With r²SCAN, we obtain for the 119Sn Mössbauer spectrum of Sn3O4 (P42/mbc) a mean isomer shift against CaSnO3 or SnO2 of 2.11 mm/s.
With r2SCAN + spin-orbit coupling, we obtain for CsGdW2O8 (P-3m1) a spin magnetisation of 0.31 T.